r2SCAN gives BaPdCuGe2 (I-4m2) an abs. cross section per particle volume (small sphere in water, 400–700 nm) of 26 μm²/μm³ and an abs. cross section per particle volume (small sphere in water, 700–1350 nm) of 8.6 μm²/μm³.
r2SCAN predicts that Fe2Rh4ZnGa (P4/mmm) has an abs. cross section per particle volume (small sphere in water, 400–700 nm) of 9.5 μm²/μm³ and an abs. cross section per particle volume (small sphere in water, 700–1350 nm) of 3.0 μm²/μm³.
r²SCAN+rVV10 gives La₇GeBi₂N₂ (I4/mmm) an abs. cross section per particle volume (small sphere in water, 400–700 nm) of 14 μm²/μm³ and an abs. cross section per particle volume (small sphere in water, 700–1350 nm) of 11 μm²/μm³.
r²SCAN+rVV10 predicts that WMo3Te2Se2S4 (P3m1) has an abs. cross section per particle volume (small sphere in water, 400–700 nm) of 5.7 μm²/μm³ and an abs. cross section per particle volume (small sphere in water, 700–1350 nm) of 0.95 μm²/μm³.
r2SCAN gives Sn₃GaIr₂Ca₂ (Cm) an abs. cross section per particle volume (small sphere in water, 400–700 nm) of 18 μm²/μm³ and an abs. cross section per particle volume (small sphere in water, 700–1350 nm) of 6.8 μm²/μm³.
r2SCAN predicts that Zn₂HgAuMg₂Sc₂ (P4̄m2) has an abs. cross section per particle volume (small sphere in water, 400–700 nm) of 16 μm²/μm³ and an abs. cross section per particle volume (small sphere in water, 700–1350 nm) of 5.9 μm²/μm³.
r2SCAN predicts that In3Ga12Al (P4/mmm) has an abs. cross section per particle volume (small sphere in water, 400–700 nm) of 2.9 μm²/μm³ and an abs. cross section per particle volume (small sphere in water, 700–1350 nm) of 0.86 μm²/μm³.
r2SCAN predicts that IrFeCr₂ (Immm) has an abs. cross section per particle volume (small sphere in water, 400–700 nm) of 9.2 μm²/μm³ and an abs. cross section per particle volume (small sphere in water, 700–1350 nm) of 3.5 μm²/μm³.
r²SCAN+rVV10 predicts that AgGe2TeSe2 (Cmc21) has an abs. cross section per particle volume (small sphere in water, 400–700 nm) of 5.9 μm²/μm³ and an abs. cross section per particle volume (small sphere in water, 700–1350 nm) of 8.1 μm²/μm³.
r2SCAN gives Hf4CuInC2 (P-6m2) an abs. cross section per particle volume (small sphere in water, 400–700 nm) of 17 μm²/μm³ and an abs. cross section per particle volume (small sphere in water, 700–1350 nm) of 6.1 μm²/μm³.
r2SCAN gives SnIr₂Y₆ (Immm) an abs. cross section per particle volume (small sphere in water, 400–700 nm) of 17 μm²/μm³ and an abs. cross section per particle volume (small sphere in water, 700–1350 nm) of 5.5 μm²/μm³.
r2SCAN gives CdNi₄Ho (F4̄3m) an abs. cross section per particle volume (small sphere in water, 400–700 nm) of 21 μm²/μm³ and an abs. cross section per particle volume (small sphere in water, 700–1350 nm) of 3.9 μm²/μm³.
r2SCAN gives Sc4RhZn2Al (R-3m) an abs. cross section per particle volume (small sphere in water, 400–700 nm) of 18 μm²/μm³ and an abs. cross section per particle volume (small sphere in water, 700–1350 nm) of 6.7 μm²/μm³.
r2SCAN gives Ni₁₂WGe₃ (P4/mmm) an abs. cross section per particle volume (small sphere in water, 400–700 nm) of 13 μm²/μm³ and an abs. cross section per particle volume (small sphere in water, 700–1350 nm) of 2.6 μm²/μm³.
r2SCAN gives Nb3V3Rh2 (R32) an abs. cross section per particle volume (small sphere in water, 400–700 nm) of 11 μm²/μm³ and an abs. cross section per particle volume (small sphere in water, 700–1350 nm) of 2.6 μm²/μm³.
r2SCAN gives PdCu6 (R-3m) an abs. cross section per particle volume (small sphere in water, 400–700 nm) of 24 μm²/μm³ and an abs. cross section per particle volume (small sphere in water, 700–1350 nm) of 3.2 μm²/μm³.
r2SCAN gives Zn₅AuBa₂ (Cmcm) an abs. cross section per particle volume (small sphere in water, 400–700 nm) of 24 μm²/μm³ and an abs. cross section per particle volume (small sphere in water, 700–1350 nm) of 3.9 μm²/μm³.
r2SCAN gives Sc4IrAg (F-43m) an abs. cross section per particle volume (small sphere in water, 400–700 nm) of 17 μm²/μm³ and an abs. cross section per particle volume (small sphere in water, 700–1350 nm) of 4.9 μm²/μm³.
r2SCAN predicts that Al₁₇La₂ (R3̄m) has an abs. cross section per particle volume (small sphere in water, 400–700 nm) of 6.5 μm²/μm³ and an abs. cross section per particle volume (small sphere in water, 700–1350 nm) of 1.7 μm²/μm³.
r2SCAN gives Sc7Hf (Fm-3m) an abs. cross section per particle volume (small sphere in water, 400–700 nm) of 24 μm²/μm³ and an abs. cross section per particle volume (small sphere in water, 700–1350 nm) of 6.5 μm²/μm³.
r2SCAN gives In₅Cu₂Mg₄ (P2/m) an abs. cross section per particle volume (small sphere in water, 400–700 nm) of 8.0 μm²/μm³ and an abs. cross section per particle volume (small sphere in water, 700–1350 nm) of 1.3 μm²/μm³.
r2SCAN predicts that TaNb6Ir (Pm-3) has an abs. cross section per particle volume (small sphere in water, 400–700 nm) of 10 μm²/μm³ and an abs. cross section per particle volume (small sphere in water, 700–1350 nm) of 3.4 μm²/μm³.
r2SCAN gives GaAgY (Imm2) an abs. cross section per particle volume (small sphere in water, 400–700 nm) of 20 μm²/μm³ and an abs. cross section per particle volume (small sphere in water, 700–1350 nm) of 4.9 μm²/μm³.
r2SCAN gives Ni₆Sr₃Si₂P₄ (Immm) an abs. cross section per particle volume (small sphere in water, 400–700 nm) of 28 μm²/μm³ and an abs. cross section per particle volume (small sphere in water, 700–1350 nm) of 7.4 μm²/μm³.